magnesium germanium nitride (P2_1/c), +1% (010) biaxial strain; DFT-PBEsol; distance from nitrogen to the furthest atom in its first coordination sphere 2.140 Å; perpendicular strain ε_⊥ along the (010) normal -1.023 %
Sc2GaAlN4 (Cm), -1.5% biaxial strain in the (001) plane; DFT-PBE; distance from nitrogen to the furthest atom in its first coordination sphere 2.419 Å; perpendicular strain ε_⊥ along the (001) normal 1.368 %
AlB5N6 (Amm2), under 3 GPa; PBE+D3(BJ); distance from nitrogen to the furthest atom in its first coordination sphere 1.536 Å; (V − V_0)/V_0 -7.087 %
SnGe3Si2N8 (Pm), uniaxial strain ε = +0.8% along [010]; DFT-PBEsol; distance from nitrogen to the furthest atom in its first coordination sphere 2.009 Å; mean ε_trans -0.157 %
Ti4V3MoN4 (Pmm2), +1.5% (010) biaxial strain; DFT-PBEsol; distance from nitrogen to the furthest atom in its first coordination sphere 2.082 Å; perpendicular strain ε_⊥ along the (010) normal -0.706 %
Al3Ta3N8 (Pm), -1.5% biaxial strain in the (001) plane; DFT-PBEsol; distance from nitrogen to the furthest atom in its first coordination sphere 2.166 Å; perpendicular strain ε_⊥ along the (001) normal 1.461 %
Cr2ZrTiN4 (Pmm2); DFT-PBEsol; distance from nitrogen to the furthest atom in its first coordination sphere 2.208 Å
In2GaAl3N6 (Cm), -1.5% (001) biaxial strain; DFT-PBEsol; distance from nitrogen to the furthest atom in its first coordination sphere 2.151 Å; perpendicular strain ε_⊥ along the (001) normal 1.241 %
YScAlN3 (Imm2), under 8 GPa; DFT-PBEsol; distance from nitrogen to the furthest atom in its first coordination sphere 2.333 Å; (V − V_0)/V_0 -3.683 %
YGa2AlN4 (Pm), uniaxial strain ε = +0.8% along [100]; DFT-PBEsol; distance from nitrogen to the furthest atom in its first coordination sphere 2.283 Å; mean ε_trans -0.231 %
InGaAl4N6 (Cm), uniaxial strain ε = -1.5% along [010]; DFT-PBEsol; distance from nitrogen to the furthest atom in its first coordination sphere 2.109 Å; mean ε_trans 0.381 %
ordered W0.25Mo0.75N (C2/m), uniaxial strain ε = +1.5% along [010]; DFT-r2SCAN; distance from nitrogen to the furthest atom in its first coordination sphere 2.224 Å; mean ε_trans -0.348 %
Mo3FeN4 (P2/m), +1.5% uniaxial strain along [010]; DFT-PBE; distance from nitrogen to the furthest atom in its first coordination sphere 2.188 Å; mean ε_trans -0.401 %
TaNO (C2/m), uniaxial strain ε = +1.6% along [001]; DFT-PBEsol; distance from nitrogen to the furthest atom in its first coordination sphere 2.219 Å; mean ε_trans -0.509 %
ZrTi5N6 (C2/m), uniaxial strain ε = +1.5% along [100]; DFT-PBEsol; distance from nitrogen to the furthest atom in its first coordination sphere 2.208 Å; mean ε_trans -0.374 %
YSc2N3 (Cmcm); DFT-PBE; distance from nitrogen to the furthest atom in its first coordination sphere 2.379 Å
Fe2GaN3 (Imm2), +2.4% (100) biaxial strain; DFT-PBE; distance from nitrogen to the furthest atom in its first coordination sphere 2.034 Å; perpendicular strain ε_⊥ along the (100) normal -1.831 %
Sc3Al2InN6 (C2/m), +3% (001) biaxial strain; DFT-PBEsol; distance from nitrogen to the furthest atom in its first coordination sphere 2.418 Å; perpendicular strain ε_⊥ along the (001) normal -1.626 %
AlB3N4 (Amm2), at 2 GPa; rVV10; distance from nitrogen to the furthest atom in its first coordination sphere 1.666 Å; (V − V_0)/V_0 -4.718 %
ZnGa6SiN8 (Pm), under 9 GPa; DFT-PBEsol; distance from nitrogen to the furthest atom in its first coordination sphere 2.057 Å; (V − V_0)/V_0 -4.194 %
In3GaN4 (Pm), -1.5% biaxial strain in the (001) plane; DFT-PBE; distance from nitrogen to the furthest atom in its first coordination sphere 2.226 Å; perpendicular strain ε_⊥ along the (001) normal 1.212 %
BC2N (P222_1), -0.8% (010) biaxial strain; DFT-PBEsol; distance from nitrogen to the furthest atom in its first coordination sphere 1.576 Å; perpendicular strain ε_⊥ along the (010) normal 0.258 %
Sc3Ga2AlN6 (Cm), under 8 GPa; DFT-r2SCAN; distance from nitrogen to the furthest atom in its first coordination sphere 2.143 Å; (V − V_0)/V_0 -4.806 %
YSc3AlInN6 (Pmm2), -1.6% uniaxial strain along [100]; DFT-PBEsol; distance from nitrogen to the furthest atom in its first coordination sphere 2.330 Å; mean ε_trans 0.347 %